| crystal | symmetry | functional | result |
|---|---|---|---|
| tetragonal Ba₄CdTe₅ | I4/mmm | BLYP | mean electron effective mass 0.29 electron masses |
| LaBiRuAlO6 | R3 | TM | density of states within about 0.4 eV of the Fermi level 0.343 states/eV per atom; spin polarisation near the Fermi level -72.93 %; largest spin moment on one atom 0.717 μB; energy of mixing from La2RuAlO6 and Bi2RuAlO6 in the R-3 structure -4.259 meV/atom |
| triclinic CsSiTe₃ | P1̄ | DFT (PBEsol) | formation energy -0.45 eV per atom |
| tetragonal BaSrCa₂Li | P4/mmm | hybrid DFT (HSE06) | density of states within about 0.2 eV of the Fermi level 1.139 states/eV per atom |